DFT results

compound & case & method & remark & result \\
\hline
W(110) (clean surface) & ordered monolayer of the phosphonic acid C10H6F17O3P (R-PO(OH)2 → RPO3H* + ½ H2, R = 1H,1H,2H,2H-perfluorodecyl), 1-molecule cell, 2.83 molecules/nm² & BEEF-vdW on rev-vdW-DF2 geometries & this kind of calculation missed its lab check; such changes were mostly too negative & work function difference (coated minus uncoated) -1.68 eV \\
Cu(111) (clean surface) & ordered monolayer of the thiol C2H6S (R-SH → RS* + ½ H2, R = ethyl), 1-molecule cell, 3.64 molecules/nm² & optB88-vdW on rev-vdW-DF2 geometries & this kind of calculation missed its lab check; without the metal adatoms that real thiolates bind; such changes were mostly too negative; noisy by about 0.05 eV & work function difference (coated minus uncoated) -1.05 eV \\
Ru(0001) (clean surface) & ordered monolayer of the alkyne C8H6 (R-C≡CH → RCC* + ½ H2, R = phenyl), 1-molecule cell, 3.17 molecules/nm² & r2SCAN+rVV10 on rev-vdW-DF2 geometries & this kind of calculation missed its lab check; such changes were mostly too negative & work function difference (coated minus uncoated) -1.15 eV \\
bare (001) surface of the monoclinic polymorph of HfO2 & ordered monolayer of the phosphonic acid C11H25O3P (R-PO(OH)2 → RPO3H* + H*, R = undecyl, H* on a surface anion), 2-molecule cell, 2.53 molecules/nm² & BEEF-vdW on rev-vdW-DF2 geometries & this kind of calculation missed its lab check; such changes were mostly too negative; protons moved, so the layer isn't quite the equation's product; includes a rearrangement of the surface & WF shift vs. uncoated substrate (flat-band vacuum-level step) -1.91 eV \\
alpha-phase Al2O3 with a clean exposed (0001) plane & ordered monolayer of the amine C18H39N (R-NH2 → RNH2*, R = octadecyl), 1-molecule cell, 5.11 molecules/nm² & optB88-vdW on rev-vdW-DF2 geometries & this kind of calculation missed its lab check; such changes were mostly too negative & WF shift vs. uncoated substrate (flat-band vacuum-level step) -3.65 eV \\
Ag(111) (clean surface) & ordered monolayer of the carboxylic acid C5H10O2 (R-COOH → RCOO* + ½ H2, R = butyl), 2-molecule cell, 3.97 molecules/nm² & rev-vdW-DF2 & this kind of calculation missed its lab check; such changes were mostly too negative & work function difference (coated minus uncoated) -0.26 eV \\
Ta(110) (clean surface) & ordered monolayer of the phosphonic acid C8H19O3P (R-PO(OH)2 → RPO3H* + ½ H2, R = octyl), 1-molecule cell, 4.35 molecules/nm² & optB88-vdW on rev-vdW-DF2 geometries & this kind of calculation missed its lab check; such changes were mostly too negative; noisy by about 0.05 eV & work function difference (coated minus uncoated) -2.44 eV \\
anatase-type TiO2 with a clean exposed (101) plane & ordered monolayer of the thiol C11H22S (R-SH → RS* + H*, R = undec-10-enyl, H* on a surface anion), 2-molecule cell, 3.45 molecules/nm² & rev-vdW-DF2 & this kind of calculation missed its lab check; such changes were mostly too negative; protons moved, so the layer isn't quite the equation's product & WF shift vs. uncoated substrate (flat-band vacuum-level step) -1.35 eV \\